Q: What does r²SCAN molecular dynamics give for the recoil ejection of F from the surface of AlN(10-10) terminated by one F per surface Al atom and one H per surface N atom (kick along the outward normal to the F atom, which has 1 F-Al bond to the surface and is outermost, 0.93 nm² cell at 0 K, one trajectory after a recoil of 7.99 eV)?
A: The net upward shift of the fluorine atom 6.2 fs into the trajectory is 0.54 angstrom, the net upward shift of the fluorine atom 13.44 fs into the trajectory is 1.07 angstrom, the net upward shift of the fluorine atom 20.64 fs into the trajectory is 1.50 angstrom, the net upward shift of the fluorine atom 31.14 fs into the trajectory is 2.02 angstrom, the net upward shift of the fluorine atom 44.64 fs into the trajectory is 2.54 angstrom and the net upward shift of the fluorine atom 59.64 fs into the trajectory is 3.04 angstrom.